Calculated properties

the transition state of the gas-phase protolysis Co(CH2CHCH2)(CO)3 + N2H4 → Co(NH2NH)(CO)3 + CH3CHCH2, singlet path
functional: ωB97X-D3(BJ)
length of the breaking Co–C bond: 2.24 Å
Mayer bond index of the breaking Co···C bond: 0.69
length of the breaking H–N bond: 1.36 Å
Mayer bond index of the breaking H···N bond: 0.36
r(Co–N) for the bond being formed: 1.93 Å
Co–N Mayer bond order (forming bond): 0.74

gaseous Co(CO)(NO)⁺, doublet, cation of: carbonyl(nitrosyl)cobalt
functional: ωB97X-D3(BJ)
internuclear separation R(Co–C): 1.954 Å
internuclear separation R(Co–N): 1.803 Å
carbon–cobalt–nitrogen angle: 151 degrees

the gas-phase ligand exchange Co(CH2CHCH2)(CO)3 + SiH2Cl2 → CoCl(CO)3 + SiH2ClCH2CHCH2
functional: ωB97X-D3(BJ)
length of the reacting Co–C bond in the first reactant: 1.99 Å
Mayer bond order of the reacting Co-C bond in the first reactant: 1.93
Hirshfeld charge of Co in the first reactant: -0.02 e
internuclear distance of the reacting Si–Cl bond in the second reactant: 2.04 Å
Mayer bond order of the second reactant's reacting silicon–chlorine bond: 1.18
Hirshfeld (stockholder) charge of silicon in the second reactant: 0.35 e

gas-phase protolysis CoCp(CO)2 + HI → CoI(CO)2 + CpH
functional: ωB97X-D3(BJ)
length of the reacting Co–C bond in the first reactant: 2.06 Å
Mayer bond order of the reacting Co-C bond in the first reactant: 2.08
Hirshfeld charge of Co in the first reactant: 0.00 e
internuclear distance of the reacting H–I bond in the second reactant: 1.61 Å
Mayer bond order of the second reactant's reacting hydrogen–iodine bond: 0.99

product complex of the gas-phase reaction CoCp2 + Si(OH)4 → Co(OSi(OH)3)Cp + CpH, doublet; second reactant: a molecular model of a silanol, in a model with no Si-H; surface modeled: silica
functional: ωB97X-D3(BJ)
Co-C internuclear distance for the bond broken in going from reactants to products: 2.11 Å
Mayer bond order of the Co–C bond broken in the reaction: 1.08
H-O internuclear distance for the bond broken in going from reactants to products: 4.55 Å
Mayer bond order of the H–O bond broken in the reaction: 0.00
separation of the cobalt and oxygen atoms between which the reaction forms a bond: 1.84 Å
Mayer bond order of the Co–O bond formed in the reaction: 0.69

gaseous Co(CO)2(NO)(N2)
functional: PBE0-D3(BJ)
coordination bond length Co-C, central atom to ligand: 1.811 Å
shortest Co–N bond distance between the central atom and a ligand: 1.673 Å
longest center-to-ligand Co-N distance: 1.913 Å
IAO atomic charge at the Co center: 0.71 e
Bader charge of the central Co atom: 0.78 e

gaseous Co(CO)2⁻, singlet, anion of: dicarbonylcobalt
functional: ωB97X-D3(BJ)
remark: a ground state's spin is unsure
center-to-ligand Co-C separation: 1.780 Å
∠C–Co–C: 180 degrees

gaseous Co(CO)(NO)(OH2)⁻, doublet, in loosely held pieces, anion of: aqua(carbonyl)(nitrosyl)cobalt
functional: ωB97X-D3(BJ)
internuclear separation R(Co–C): 1.710 Å
internuclear separation R(Co–N): 1.796 Å

the product complex of the gas-phase silylation CoCp(CO)2 + SiH4 → Co(SiH3)(CO)2 + CpH, singlet
functional: ωB97X-D3(BJ)
Co-C internuclear distance for the bond broken in going from reactants to products: 2.00 Å
Mayer bond order of the Co–C bond broken in the reaction: 2.20
H-Si internuclear distance for the bond broken in going from reactants to products: 4.72 Å
Mayer bond order of the H–Si bond broken in the reaction: 0.00
separation of the cobalt and silicon atoms between which the reaction forms a bond: 2.26 Å
Mayer bond order of the Co–Si bond formed in the reaction: 0.79

product complex of the gas-phase reaction CoCp2 + SiH(NH2)3 → CoHCp + Si(NH2)3(cyclo[CHCHCHCHCH]), doublet; second reactant: a molecular model of a hydride on nitride; surface modeled: silicon nitride
functional: ωB97X-D3(BJ)
Co-C internuclear distance for the bond broken in going from reactants to products: 3.37 Å
Mayer bond order of the Co–C bond broken in the reaction: 0.00
Si-H internuclear distance for the bond broken in going from reactants to products: 3.05 Å
Mayer bond order of the Si–H bond broken in the reaction: 0.00
separation of the cobalt and hydrogen atoms between which the reaction forms a bond: 1.51 Å
Mayer bond order of the Co–H bond formed in the reaction: 0.89

gaseous Co(CO)2(NO)(NH3), name: amminedicarbonyl(nitrosyl)cobalt
functional: ωB97X-D3(BJ)
center-to-ligand Co-C separation: 1.833 Å
shortest distance from the central cobalt atom to a ligand nitrogen atom: 1.715 Å
max. central atom-ligand distance d(Co-N): 2.132 Å
∠C–Co–C: 102 degrees
smallest angle between Co–C and Co–N bonds at the same Co atom: 102 degrees
largest C–Co–N bond angle: 119 degrees

gaseous Co(CO)⁺, triplet, cation of: carbonylcobalt
functional: ωB97X-D3(BJ)
internuclear separation R(Co–C): 1.911 Å

gas-phase ligand exchange CoCp2 + AlCl3 → CoCpCl + AlCpCl2
functional: ωB97X-D3(BJ)
length of the reacting Co–C bond in the first reactant: 2.08 Å
Mayer bond order of the reacting Co-C bond in the first reactant: 2.18
Hirshfeld charge of Co in the first reactant: 0.12 e
internuclear distance of the reacting Al–Cl bond in the second reactant: 2.07 Å
Mayer bond order of the second reactant's reacting aluminum–chlorine bond: 1.27
Hirshfeld (stockholder) charge of aluminum in the second reactant: 0.54 e

the gas-phase protolysis CoCp(CO)2 + HCOOH → Co(HCOO)(CO)2 + CpH
functional: ωB97X-D3(BJ)
length of the reacting Co–C bond in the first reactant: 2.06 Å
Mayer bond order of the reacting Co-C bond in the first reactant: 2.08
Hirshfeld charge of Co in the first reactant: 0.00 e
internuclear distance of the reacting H–O bond in the second reactant: 0.97 Å
Mayer bond order of the second reactant's reacting hydrogen–oxygen bond: 0.95

the transition state of the gas-phase ligand exchange CoCp2 + AlCl3 → CoCpCl + AlCpCl2, doublet path, step 2 of 2
functional: ωB97X-D3(BJ)
remark: spin-contaminated
Co-C internuclear distance for the bond broken in going from reactants to products: 2.44 Å
Mayer bond order of the Co–C bond broken in the reaction: 0.42
Al-Cl internuclear distance for the bond broken in going from reactants to products: 2.21 Å
Mayer bond order of the Al–Cl bond broken in the reaction: 0.78
separation of the cobalt and chlorine atoms between which the reaction forms a bond: 2.36 Å
Mayer bond order of the Co–Cl bond formed in the reaction: 0.50

transition state of the gas-phase reaction CoCp(CO)2 + Si(NH2)4 → Co(NHSi(NH2)3)(CO)2 + CpH, singlet path; second reactant: a molecular model of an amino group; surface modeled: silicon nitride
functional: ωB97X-D3(BJ)
remark: another of the model's groups binds in the highest saddle, which may lie too low
length of the breaking Co–C bond: 2.75 Å
Mayer bond index of the breaking Co···C bond: 0.23
length of the breaking H–N bond: 1.38 Å
Mayer bond index of the breaking H···N bond: 0.30
r(Co–N) for the bond being formed: 1.96 Å
Co–N Mayer bond order (forming bond): 0.60